Crystal  System  Theory  Remark  Log10 of the rate constant in s⁻¹ (200 °C)  Log10 of the rate constant in s⁻¹ (300 °C)  Log10 of the rate constant in s⁻¹ (400 °C)
F diffusion into the Ni/Si-terminated NiSi(111) surface  axis setting b < a < c, 1.3 F atoms nm⁻², from the most stable adsorption site to that in the 0–2.15 Å depth window  RPBE + harmonic transition-state theory on rescaled rev-vdW-DF2 geometries and vibrations  not checked against measurements; a whole plane shifted sideways, so it may depend on the slab's size; the saddle leads to a state with a displaced host atom  -26.2  -19.3  -14.4